Within HISS, monoclinic K2VBr6(001) surface in C2/m (11.8 Å film) is found to have a magnetic moment of 0.11 μB per atom. Within HSE06, rhombohedral NaMnCl3 in R-3 is found to have a magnetic moment of 1.00 μB per atom. Co2P2O7 in C2/m was studied in LDA+U, where its magnetic moment equals 0.55 μB per atom. Within PBEsol, Mn5Fe7Co2Ge2 in Pm is found to have a magnetic moment of 1.86 μB per atom. Within r²SCAN, hexagonal MnPdNi in P-6m2 is found to have a magnetic moment of 1.63 μB per atom. rhombohedral CoCu6 in R-3m was studied in r²SCAN, where its magnetic moment equals 0.26 μB per atom. Within TM, L12 FePd3(311) surface in Pm-3m (6.9 Å film) is found to have a magnetic moment of 1.07 μB per atom. monoclinic FeSbSe(001) surface in P21/c (11.3 Å film) was studied in r²SCAN (remark: doubtful), where its magnetic moment equals 0.30 μB per atom. Within r²SCAN, the (100) surface of Co3Pt in I4/mmm (9.0 Å film) is found to have a magnetic moment of 1.58 μB per atom. half-Heusler MnIrSn was studied in TM, where its magnetic moment equals 1.18 μB per atom. Within EV93, the (11-20) surface of FeCoNi2 in P-3m1 (4.9 Å film) is found to have a magnetic moment of 1.54 μB per atom. monoclinic Cs4IrO4(010) surface in C2/m (13.3 Å film) was studied in PBEsol, where its magnetic moment equals 0.33 μB per atom. Within r²SCAN, the (11-20) surface of hexagonal Gd2O3 in P-3m1 (5.6 Å film) is found to have a magnetic moment of 2.80 μB per atom. tetragonal MnAu4Ag(101) surface in P4/mmm (6.3 Å film) was studied in r²SCAN (remark: not the ground state), where its magnetic moment equals 0.76 μB per atom. The (100) surface of Cs2NiCl5 in I4mm (10.8 Å film) was studied in PBEsol, where its magnetic moment equals 0.12 μB per atom. cubic MnFeAs(110) surface in F-43m (9.6 Å film) was studied in r²SCAN (remark: doubtful), where its magnetic moment equals 1.28 μB per atom. A (001)-oriented film of Ti5MoMn6 (about 12 Å thick ({110} on the underlying cubic axes), with Zr for the outermost Ti) was studied in r²SCAN (remark: doubtful), where its magnetic moment equals 0.58 μB per atom. Within HSEsol, cubic Ra2LaOsO6(110) surface in Fm-3m (9.1 Å film) (remark: not the ground state) is found to have a magnetic moment of 0.30 μB per atom. An isolated sheet of hexagonal VSe2 in P-6m2 (4 layers) was studied in r²SCAN+D3(BJ), where its magnetic moment equals 0.33 μB per atom. Within LDA, Fe5Si in P4/mmm is found to have a magnetic moment of 1.90 μB per atom. Within PBEsol, a (110)-oriented film of GdCu (about 12 Å thick, with Ag for the outermost Cu) is found to have a magnetic moment of 3.58 μB per atom. tetragonal TaCo6Ga in P4/mmm was studied in optPBE-vdW, where its magnetic moment equals 0.61 μB per atom. Within PBEsol, the (100) surface of BiMnO3 in Pnma (8.4 Å film) is found to have a magnetic moment of 0.80 μB per atom. Within v2-sregTM, tetragonal UCuSb2(100) surface in P4/nmm (8.6 Å film) is found to have a magnetic moment of 0.63 μB per atom. Within LDA+U, tetragonal TmFe2Si2(100) surface in I4/mmm (3.9 Å film) is found to have a magnetic moment of 0.76 μB per atom. Within HISS, cubic TaMnCo2(110) surface in Fm-3m (8.3 Å film) is found to have a magnetic moment of 1.50 μB per atom. rhombohedral Fe5Al2(0001) surface in R-3m (11.6 Å film) was studied in r²SCAN, where its magnetic moment equals 1.71 μB per atom. Within r²SCAN+SOC, trigonal LaMnSbO6(11-20) surface in P312 (5.1 Å film) is found to have a magnetic moment of 0.33 μB per atom. rhombohedral Ti2Cr2CN3(11-20) surface in R-3m (5.9 Å film) was studied in r²SCAN, where its magnetic moment equals 0.54 μB per atom. Within HSE06, tetragonal Sc4Ru3Co(100) surface in I4/mmm (6.7 Å film) is found to have a magnetic moment of 0.19 μB per atom. orthorhombic ZnVO3(010) surface in Cmcm (20.3 Å film) was studied in BEEF-vdW, where its magnetic moment equals 0.20 μB per atom. Within LDA+SOC, orthorhombic V2MoGe6(001) surface in C222 (6.6 Å film) is found to have a magnetic moment of 0.30 μB per atom.